At the PBEsol level, a neutral Zr vacancy defect (v_Zr) in Ti4ZrN5 [No. 166] (40-atom host supercell) shows a density of states within about 0.4 eV of the Fermi level of 0.370 states/eV per atom.
According to PBE+D3(BJ), NbSeTe [P63mc] has a density of states within about 0.2 eV of the Fermi level of 0.998 states/eV per atom.
At the PBE level, a (010)-oriented surface of ZnCdMg2O4 [No. 8] (5.1 Å thin film) shows an electron affinity of 3.8 eV.
According to PBE, Mo2Au [P-3m1] has an energy of formation of 0.4 eV per atom.
At the PET-MAD-S 1.6+D3(BJ) (machine-learned potential) level, PtSnS4 [No. 10] shows a shear modulus (Hill average) of 29.08 GPa, a Young's modulus (Hill average) of 71.96 GPa and a Poisson's ratio (Hill average) of 0.237.
At the PBEsol level, BaZnOS (barium zinc oxysulfide) [No. 63] shows a shear modulus (Hill average) of 38.89 GPa and a Young's modulus (Hill average) of 98.03 GPa.
According to AM05, Ti4LiNaO8 [No. 216] has an energy of formation of -3.0 eV per atom.
At the HSE06@PBE level, a (100)-oriented surface of α-cristobalite silicon dioxide (5.1 Å thin film) shows an electron affinity of 2.4 eV. Experiment gives SiO2 (phase not stated) an electron affinity of 0.9 eV.
According to r2SCAN, a thin film exposing the (100) face of Ni5Pd (thickness ≈ 8 Å, indexed as {110} in the underlying cubic cell, Mn substituted for the outermost Ni) has a density of states within about 0.2 eV of the Fermi level of 0.688 states/eV per atom, a spin polarisation near the Fermi level of -50.14 % and a largest spin moment on one atom of 3.908 μB.
According to PBE, Zr4Si5Ge3 [Cm] has a calculated band gap of 0.0 eV.
At the PET-MAD-S 1.6 (machine-learned potential) level, Nb at the W position (Nb_W) in Mo3WC4 [No. 44] (sublattice concentration 1/4) shows a substitution energy of -0.3 eV.
At the PBE+D3(BJ) level, a 2D form of MoWO4 [No. 8] (thickness of 3 layers) shows an ionization potential of 6.3 eV.
According to WC, a thin film exposing the (110) face of AgNi (~8 Å thick) has a density of states within about 0.2 eV of the Fermi level of 1.416 states/eV per atom, a spin polarisation near the Fermi level of -71.85 % and a largest spin moment on one atom of 0.477 μB.
According to SCAN, the (11-20) surface of Ga2Al3As5 [Cm] (6.0 Å film) has an electron affinity of 4.9 eV.
At the MACE-MPA-0 (machine-learned potential) level, AlScGa4N6 [No. 8] shows a transverse speed of sound in a polycrystal of 4.105 km/s and an elastic Debye temperature of 595.1 K.
According to PBE, a neutral W vacancy defect (v_W) in WSiC2 [No. 186] (32-atom supercell, elemental reference states) has a defect formation energy of 2.3 eV.